First-principles data

Pb₂SSe, isolated sheet
functional: LDA (VWN)
remark: doubtful
hole effective mass (harmonic mean over directions): 0.158 m_0

GaAlP2 (P3m1)
functional: DFT-r2SCAN
hole effective mass (harmonic mean over directions): 0.325 m_0

TaNbO₅ (Pmc2₁, #26)
functional: DFT-r2SCAN
remark: doubtful
hole effective mass (harmonic mean over directions): 4.370 m_0

KLaHf2O6 (P4/mmm)
functional: DFT-r2SCAN
remark: doubtful
hole effective mass (harmonic mean over directions): 1.542 m_0

LiTaN2 (R-3m)
functional: LDA+U
hole effective mass (harmonic mean over directions): 0.344 m_0

Cs₅LiS₆ (Amm2, #38)
functional: DFT-r2SCAN
remark: doubtful
hole effective mass (harmonic mean over directions): 2.741 m_0

PbHgSe2, sheet
functional: PBEsol+D3
hole effective mass (harmonic mean over directions): 0.158 m_0

calcite-type magnesium carbonate, (112̄0) biaxial strain, ε = +3%
functional: r2SCAN+rVV10
remark: doubtful
hole effective mass (harmonic mean over directions): 3.125 m_0

cesium thallium trichloride (CsTlCl₃) (Fm3̄m, #225)
functional: DFT-PBEsol
hole effective mass (harmonic mean over directions): 0.568 m_0

SbBN2 (R3)
functional: PBE+D3(BJ)
remark: doubtful
hole effective mass (harmonic mean over directions): 3.221 m_0

NaNbS₂ (P6₃/mmc, #194)
functional: DFT-PBE
hole effective mass (harmonic mean over directions): 0.659 m_0

In8Se5S3 (P3m1)
functional: r2SCAN+D3(BJ)
hole effective mass (harmonic mean over directions): 0.272 m_0